We ran HSE06 on YZn5 (No. 191) (r2SCAN structure) and found that its Fermi velocity averaged over the Fermi surface is 9.19 ×10⁵ m/s.

When YPt2Si2 (No. 129) (r2SCAN structure) is calculated with PBEsol, the Fermi velocity averaged over the Fermi surface is 5.91 ×10⁵ m/s.

When Os4Al13 (C2/m) (r2SCAN structure, axes b < c < a) is calculated with HSE06, the Fermi velocity averaged over the Fermi surface is 5.70 ×10⁵ m/s.

We ran r2SCAN with spin–orbit coupling on La2Ir3Ge5 (Ibam) (r2SCAN structure, axes c < a < b) and found that its Fermi velocity averaged over the Fermi surface is 3.19 ×10⁵ m/s.

We ran r2SCAN with spin–orbit coupling on BaZnSn (No. 194) (r2SCAN structure) and found that its Fermi velocity averaged over the Fermi surface is 4.50 ×10⁵ m/s.

When Ca3Al2Si2 (Immm) (r2SCAN structure, axes a < b < c) is calculated with PBEsol, the Fermi velocity averaged over the Fermi surface is 4.99 ×10⁵ m/s.

When S-Al2CuMg (r2SCAN structure, axes a < c < b) is calculated with LAK, the Fermi velocity averaged over the Fermi surface is 10.6 ×10⁵ m/s.

We ran r2SCAN with spin–orbit coupling on Ca2Zn3Sn6 (No. 63) (r2SCAN structure, axes c < a < b) and found that its Fermi velocity averaged over the Fermi surface is 5.74 ×10⁵ m/s.